First-principles data

Formula & Symmetry & System & Theory & Result \\
\hline
Pr2Ni2Cd & P4/mbm & (110) slab, top layer half a layer of Cd, then Pr & DFT (r2SCAN) & outer atoms move out from slab middle (Cd) -0.27 Å \\
TiW & P21/m & (011) slab, top layer Ti, then W & DFT (r2SCAN) & outer atoms move out from slab middle (Ti) -0.13 Å \\
LiPdGaF6 & P-31c & (10-10) slab, top layer LiF2 (out of LiGaF4), then GaF2 (out of LiGaF4) and Pd2F4 & DFT (r2SCAN) & outer atoms move out from slab middle (F) -0.07 Å; outer atoms move out from slab middle (Li) -0.21 Å \\
δ′-Ti2N & I41/amd & (110) surface, ending in Ti2N over Ti2N & DFT (r2SCAN) & outer atoms move out from slab middle (Ti) -0.04 Å; outer atoms move out from slab middle (N) -0.07 Å \\
BaZrV2O8 & P-3m1 & (10-12) slab, top layer O, then O & DFT (r2SCAN) & outer atoms move out from slab middle (O) -0.71 Å \\
B1 ScAs & - & (110) slab, top layer half a layer of ScAs, then ScAs & DFT (r2SCAN) & outer atoms move out from slab middle (Sc) -0.28 Å; outer atoms move out from slab middle (As) 0.02 Å \\
cubic Laves phase HfZn2 & - & (110) slab, top layer half a layer of Zn, then HfZn & DFT (r2SCAN) & outer atoms move out from slab middle (Zn) -0.12 Å \\
ScPtGa & Pnma & (001) slab, top layer Sc, then Pt & DFT (r2SCAN) & outer atoms move out from slab middle (Sc) -0.38 Å \\
β-PbO2 & P42/mnm & (100) slab, top layer O, then Pb & DFT (r2SCAN) & outer atoms move out from slab middle (O) 0.13 Å \\
SrGaTeO5 & C2/c & (001) surface, ending in half a plane of Te over O & DFT (r2SCAN) & outer atoms move out from slab middle (Te) -0.36 Å \\
Ba3YScS6 & R-3c & (11-20) slab, top layer 2 Ba, then 2 S & r²SCAN+rVV10 & outer atoms move out from slab middle (Ba) -0.29 Å \\
CaB2C2 & I4/mcm & (101) slab, top layer B, then C & DFT (r2SCAN) & outer atoms move out from slab middle (B) -0.25 Å \\
TmRuB2 & Pnma & (101) slab, top layer TmRu, then Tm & DFT (r2SCAN) & outer atoms move out from slab middle (Tm) -0.03 Å; outer atoms move out from slab middle (Ru) -0.25 Å \\
ZrPtGe & Pnma & (001) slab, top layer Pt, then Ge & DFT (r2SCAN) & outer atoms move out from slab middle (Pt) -0.26 Å \\
Dy2Pd2In & P4/mbm & (201) slab, top layer Pd, then Dy & DFT (r2SCAN) & outer atoms move out from slab middle (Pd) -0.19 Å \\
LaRhSn & P-62m & (10-10) slab, top layer La, then Rh & DFT (r2SCAN) & outer atoms move out from slab middle (La) -0.21 Å \\
ZrRh4Zn2Ga & P4/mmm & (101) slab, top layer half a layer of Zn, then Rh & DFT (r2SCAN) & outer atoms move out from slab middle (Zn) -0.12 Å \\
ZnNi2O3(O2) & C2/m & (100) slab, top layer Zn, then O & DFT (r2SCAN) & outer atoms move out from slab middle (Zn) -0.33 Å \\
CoPd7 & I4/mmm & (114) surface, ending in CoPd7 over CoPd7 & DFT (r2SCAN) & outer atoms move out from slab middle (Pd) -0.01 Å; outer atoms move out from slab middle (Co) -0.14 Å \\
LaSe2 & P21/c & (10-1) slab, top layer La, then Se & r²SCAN+rVV10 & outer atoms move out from slab middle (La) -0.36 Å \\
LuRh2 Laves phase & - & (111) slab, top layer half a layer of Rh, then Lu & DFT (r2SCAN) & outer atoms move out from slab middle (Rh) -0.03 Å \\
Tb3Ru2Ge3 & Cmcm & (100) slab, top layer Tb3Ru2Ge3, then Tb3Ru2Ge3 & DFT (r2SCAN) & outer atoms move out from slab middle (Ru) -0.13 Å \\
BiSb3S6 & P21/m & (10-1) slab, top layer S, then Sb and S & r²SCAN+rVV10 & outer atoms move out from slab middle (S) -0.05 Å \\
Pb(AsF6)F & P-1 & (011) surface, ending in PbF over F & r²SCAN+rVV10 & outer atoms move out from slab middle (F) -0.01 Å; outer atoms move out from slab middle (Pb) -0.25 Å \\
Ba2P2TeO9 & P-1 & (011) slab, top layer O, then O and Te & DFT (r2SCAN) & outer atoms move out from slab middle (O) -0.19 Å \\
C7H12Li2O11S & P-1 & (1-10) slab, top layer O, then H & r²SCAN+rVV10 & outer atoms move out from slab middle (O) 0.04 Å \\
Zr2Co & I4/mcm & (110) slab, top layer half a layer of Zr, then Zr & DFT (r2SCAN) & outer atoms move out from slab middle (Zr) -0.36 Å \\
Ba4Sn3O10 & I4/mmm & (001) surface, ending in O over Ba & DFT (r2SCAN) & outer atoms move out from slab middle (O) -0.02 Å \\
K2FeP2O7 & P-421m & (101) surface, ending in half a plane of O over K, half a plane of O and PO & r²SCAN+U & outer atoms move out from slab middle (O) -0.14 Å \\
Y2Mo2C3 & C2/m & (100) slab, top layer half a layer of C, then Y & DFT (r2SCAN) & outer atoms move out from slab middle (C) -0.28 Å \\
β-PbTeO3 & - & (110) slab, top layer half a layer of Pb2Te2, then O & DFT (r2SCAN) & outer atoms move out from slab middle (Te) -0.43 Å; outer atoms move out from slab middle (Pb) -0.29 Å \\
V10Mn & C2/m & (010) slab, top layer V10Mn, then V10Mn & DFT (r2SCAN) & outer atoms move out from slab middle (Mn) -0.11 Å \\